crystal & space group & case & functional & remark & result \\
\hline
amorphous InGaZnO4 with 6.9 OH/nm² & - & reaction O-AlMe2* + H2O → O-AlMe(OH)* + CH4 (co-reactant's ligand exchange; following O-H* + AlMe3 → O-AlMe2* + CH4; the grafted Al is bonded to one O and one OH of the surface), A = 1.16 nm² per surface cell & transition-state theory on HSE06-D3(BJ)//r2SCAN+rVV10 & r2SCAN+rVV10 missed its lab check on barriers; one patch of a glass that a learned potential made; other bonds change too; the barrier may be largely the molecule's release from another site & log10 k (s⁻¹) for barrier crossing from the adsorbed state, 300 °C 5.2; log10 k (s⁻¹) for barrier crossing from the adsorbed state, 400 °C 6.3 \\
amorphous SiO2 with 4.1 OH/nm² & - & reaction O-H* + SiMe3(NEt2) → O-SiMe3* + HNEt2 (SiMe3(NEt2) = (diethylamino)trimethylsilane), A = 1.45 nm² per cell & r2SCAN+rVV10 & one patch of a glass that a learned potential made; the reference surface relaxed to a lower form; the slab has a lower form & H–N separation at the saddle point for the bond that forms 1.02 Å; Si–O separation at the saddle point for the bond that forms 1.88 Å; O–H separation at the saddle point for the bond that breaks 2.32 Å; Si–N separation at the saddle point for the bond that breaks 2.14 Å; lower bound on the imaginary frequency of the transition state 64 cm-1; ΔZPE‡ relative to the separated reactants 0.15 eV \\
α-Al2O3 & R-3c & O-site N complexed with a vacant O site, charge 0, spin 1/2, about C1 symmetry, nucleus: Al with 5 O at 1.87 to 2.04 Å and 1 N at 1.88 Å, 5.76 Å from the atom with the most spin & r2SCAN on HSE06 geometries & - & ²⁷Al CQ -6.91 MHz; Voronoi spin population of the atom 0.009 electrons \\
amorphous HfO2 surface with an F coverage of 6.7 nm⁻² & - & ligand transfer F* + Si(CH3)3(NMe2) → NMe2* + SiF(CH3)3, which hands NMe2 to a top Hf atom (originally bonded to 5 F and 1 O), surface area of 1.19 nm² per cell & RPBE//r2SCAN+rVV10 & r2SCAN+rVV10 missed its lab check on barriers; one patch of a glass that a learned potential made; the surface is metastable, as it has a lower form & activation barrier relative to the adsorbed state 1.19 eV; energy of the TS referenced to the separated reactants 1.35 eV; backward barrier from the adsorbed product state 0.67 eV; overall activation barrier including product desorption (maximum energy increase from any state to a subsequent one) 1.35 eV \\